Computed values

With DFT (r2SCAN), we obtain for boron at the Σ5 (310)[001] symmetric tilt grain boundary in bcc tungsten (most stable site, solute coverage of 1 atom per 0.79 nm²) a distance from the B solute to the nearest W atom of 2.28 Å, a Bader charge of the boron solute of -1.19 e and a Voronoi volume VV of solute B of 11.0 Å3.